MgSnP (P4/nmm), (100) surface, 17.5 Å film / SevenNet-0 (machine-learned potential) / surface energy: 0.40 J/m²
TaRu2In (Fm-3m), (110) surface, 6.7 Å film / DFT (r2SCAN) / surface energy: 2.31 J/m²
CuCo3 (R-3m), (11-20) surface, 6.1 Å thick film / hybrid DFT (HSE06) (remark: doubtful: it includes the strain energy of another functional's geometry) / surface energy: 1.83 J/m²
Ag2Cr2SnS6 (C2/m), (010) surface, 10.7 Å film / DFT (r2SCAN) / surface energy: 0.59 J/m²
Pd8SbP2 (C2/m), (100) surface, 7.1 Å thick film / r2SCAN+SOC (remark: doubtful: it includes the strain energy of another functional's geometry) / surface energy: 1.14 J/m²
Mg3BN3 (P4/mmm), (110) surface, 4.4 Å thick film / DFT-LDA (remark: doubtful: it includes the strain energy of another functional's geometry) / surface energy: 0.96 J/m²
WV4 (R-3m), (0001) surface, 13.0 Å thick film / hybrid DFT (HSE06) (remark: doubtful: it includes the strain energy of another functional's geometry) / surface energy: 3.03 J/m²
SnCsSe3 (P-1), (100) surface, 5.9 Å thick film / PET-OMAD-S (machine-learned potential) / surface energy: 0.14 J/m²
SnIn5Ag2 (Cm), (010) surface, 6.4 Å thick film / optPBE-vdW (remark: doubtful: it includes the strain energy of another functional's geometry) / surface energy: 0.35 J/m²
InRuSc (P-62m), (10-10) surface, 4.4 Å thick film / hybrid DFT (HSE06) (remark: doubtful: it includes the strain energy of another functional's geometry) / surface energy: 1.33 J/m²
ZrAuGa (P-6m2), (11-20) surface, 8.7 Å film / r2SCAN-L (remark: doubtful: it includes the strain energy of another functional's geometry) / surface energy: 1.61 J/m²
Sn2AuCo3 (P-3m1), (10-10) surface, 7.5 Å thick film / MACE-MPA-0 (machine-learned potential) / surface energy: 0.99 J/m²
NiAl5 (P-3m1), (10-10) surface, 7.3 Å film / MEAM (force field) / surface energy: 0.95 J/m²
RhKTe2 (R3m), (11-20) surface, 4.1 Å thick film / DFT (r2SCAN) / surface energy: 0.46 J/m²
Ag2Au8Sc (C2/m), (100) surface, 21.4 Å thick film / r2SCAN+D3(BJ) / surface energy: 1.46 J/m²
Al2Mn (Fddd), (010) surface, 3.9 Å thick film / DFT (r2SCAN) (remark: doubtful) / surface energy: 1.62 J/m²
Mg4Pd5Au (P4/mmm), (110) surface, 9.1 Å film / r2SCAN+rVV10 / surface energy: 1.38 J/m²
FeRhNi2 (I4/mmm), (100) surface, 7.1 Å film / hybrid DFT (HSE06) (remark: doubtful: it includes the strain energy of another functional's geometry) / surface energy: 2.14 J/m²
CuAuCaGe2 (I-4m2), (100) surface, 4.2 Å thick film / r2SCAN+SOC (remark: doubtful: it includes the strain energy of another functional's geometry) / surface energy: 0.90 J/m²
NiNb2 (I4/mcm), (100) surface, 6.2 Å thick film / DFT (PBEsol) / surface energy: 2.83 J/m²
FeNaGe2O6 pyroxene, (110) surface, 13.1 Å thick film / r2SCAN+rVV10 (remark: not the ground state; doubtful: it includes the strain energy of another functional's geometry) / surface energy: 0.87 J/m²
Ga2SSe2 (Cm), (010) surface, 5.6 Å thick film / DFT (r2SCAN) / surface energy: 0.43 J/m²
MnFe8 (I4/mmm), (110) surface, 11.8 Å film / DFT (PBEsol) / surface energy: 2.95 J/m²
VCs2F4 (I4/mmm), (100) surface, 6.3 Å thick film / r2SCAN+D3(BJ)-ATM (remark: not the ground state; doubtful: it includes the strain energy of another functional's geometry) / surface energy: 0.52 J/m²
CuGePS (R3m), (11-20) surface, 7.5 Å thick film / DFT (PBEsol) / surface energy: 0.68 J/m²
Zr8Sc (I4/mmm), (001) surface, 4.4 Å thick film / DFT (r2SCAN) / surface energy: 1.32 J/m²
Nb2WTiO8 (Cmmm), (010) surface, 10.3 Å film / hybrid DFT (HSE06) (remark: doubtful: it includes the strain energy of another functional's geometry) / surface energy: 1.17 J/m²
BeRb4P2 (R-3m), (11-20) surface, 5.7 Å thick film / hybrid DFT (HSE06) / surface energy: 0.20 J/m²
InPt5 (C2/m), (010) surface, 8.5 Å thick film / r2SCAN+SOC (remark: doubtful: it includes the strain energy of another functional's geometry) / surface energy: 2.01 J/m²
Cd2MgSTe2 (Imm2), (010) surface, 13.2 Å thick film / DFT (r2SCAN) / surface energy: 0.27 J/m²
IrSr6Ba8 (R-3), (11-20) surface, 11.4 Å thick film / DFT (r2SCAN) / surface energy: 0.36 J/m²
BaSr2CrF8 (P-1), (110) surface, 3.5 Å film / DFT (PBEsol) / surface energy: 0.32 J/m²